Simulation summary

Q: What does RPBE on r2SCAN+rVV10 geometries give for the Cu(110)/wz-AlN(0001)/Cu(110) heterostructure under short-circuit conditions (8 cation planes thick, fcc Cu strained to fit the film, abrupt single-domain model) (remark: the same calculation in HSE06 missed its lab check)?
A: The conduction-band offset from the electrode Fermi level (P away from the interface) is 3.29 eV, the Schottky barrier for electrons ΦBn (P toward the contact) is 2.18 eV, the hole SBH at the interface on the tail side of the polarization vector is 1.02 eV and the φBp at the interface where P points from the film into the electrode is 2.12 eV.

Q: What does LDA on r2SCAN+rVV10 geometries give for a shorted capacitor of tetragonal (P4mm) PbTiO3 (001) between Pt(001) electrodes (17 cation planes thick, ending in PbO, fcc Pt strained to fit the film, abrupt single-domain model, with Ca in place of all the outermost cations at its top interface, polarized away from the top interface) (remark: the same calculation in HSE06 missed its lab check)?
A: The conduction-band offset from the electrode Fermi level (P away from the interface) is 1.20 eV, the Schottky barrier for electrons ΦBn (P toward the contact) is 0.76 eV, the hole SBH at the interface on the tail side of the polarization vector is 0.40 eV and the φBp at the interface where P points from the film into the electrode is 0.85 eV.

Task: estimate the spin-polarized r2SCAN+rVV10 on geometries relaxed without spin result for an MFM capacitor at 0 V (ferroelectric: tetragonal P4mm PbTiO3 (001), both electrodes: Pd (001)) (17 cation planes thick, ending in PbO, fcc Pd strained to fit the film, abrupt single-domain model) (remark: the same calculation in HSE06 missed its lab check).
Answer: conduction-band offset from the electrode Fermi level (P away from the interface) 1.46 eV, Schottky barrier for electrons ΦBn (P toward the contact) 0.67 eV, hole SBH at the interface on the tail side of the polarization vector 0.56 eV and φBp at the interface where P points from the film into the electrode 1.35 eV

Task: estimate the RPBE on r2SCAN+rVV10 geometries result for a shorted capacitor of tetragonal (P4mm) KNbO3 (001) between V(001) electrodes (17 cation planes thick, ending in NbO2, bcc V strained to fit the film, abrupt single-domain model) (remark: the same calculation in HSE06 missed its lab check; the electrode is strained by up to 5.8%; sensitive to spin; carriers spilled into the film in r2SCAN+rVV10, so barriers and fields reflect a pinned band edge, not the interface).
Answer: conduction-band offset from the electrode Fermi level (P away from the interface) 0.38 eV, Schottky barrier for electrons ΦBn (P toward the contact) -0.33 eV, hole SBH at the interface on the tail side of the polarization vector 1.26 eV and φBp at the interface where P points from the film into the electrode 1.97 eV

Q: What does TASK on r2SCAN+rVV10 geometries give for the Pt(110)/wz-Al0.67Sc0.33N(0001)/Pt(110) heterostructure under short-circuit conditions (8 cation planes thick, ordered alloy with zigzag chains of the rarer cation, fcc Pt strained to fit the film, abrupt single-domain model) (remark: the same calculation in HSE06 missed its lab check; the electrode is strained by up to 6.5%)?
A: The conduction-band offset from the electrode Fermi level (P away from the interface) is 2.47 eV, the Schottky barrier for electrons ΦBn (P toward the contact) is 2.29 eV, the hole SBH at the interface on the tail side of the polarization vector is 1.37 eV and the φBp at the interface where P points from the film into the electrode is 1.56 eV.

Task: estimate the PBEsol with a finer k-mesh on r2SCAN+rVV10 geometries result for a shorted capacitor of polar (Pca21) Hf0.5Zr0.5O2 (001) between Mo(110) electrodes (8 cation planes thick, ordered alloy, bcc Mo strained to fit the film, abrupt single-domain model, polarization counted from cubic fluorite, with Ta in place of all the outermost cations and 1/2 O added for each outermost cation at its top interface, polarized toward the top interface) (remark: the same calculation in HSE06 missed its lab check).
Answer: conduction-band offset from the electrode Fermi level (P away from the interface) 1.41 eV, Schottky barrier for electrons ΦBn (P toward the contact) 1.03 eV, hole SBH at the interface on the tail side of the polarization vector 2.63 eV and φBp at the interface where P points from the film into the electrode 3.01 eV

Q: What does r2SCAN+rVV10 give for a shorted capacitor of wurtzite Al0.67Sc0.33N (0001) between Al(111) electrodes (8 cation planes thick, ordered alloy with zigzag chains of the rarer cation, fcc Al strained to fit the film, abrupt single-domain model, with 1/3 N removed and 1/3 O added for each outermost cation at its top interface, polarized toward the top interface) (remark: the same calculation in HSE06 missed its lab check; an electrode reconstructed)?
A: The conduction-band offset from the electrode Fermi level (P away from the interface) is 0.92 eV, the Schottky barrier for electrons ΦBn (P toward the contact) is 0.44 eV, the hole SBH at the interface on the tail side of the polarization vector is 2.30 eV and the φBp at the interface where P points from the film into the electrode is 2.78 eV.

Q: What does PBEsol on r2SCAN+rVV10 geometries give for a shorted capacitor of tetragonal (P4mm) BaTiO3 (001) between O-ended RuO2(110) electrodes (11 cation planes thick, ending in TiO2, rutile RuO2 strained to fit the film, abrupt single-domain model) (remark: the same calculation in HSE06 missed its lab check; sensitive to spin)?
A: The conduction-band offset from the electrode Fermi level (P away from the interface) is 0.76 eV, the Schottky barrier for electrons ΦBn (P toward the contact) is 0.72 eV, the hole SBH at the interface on the tail side of the polarization vector is 1.02 eV and the φBp at the interface where P points from the film into the electrode is 1.06 eV.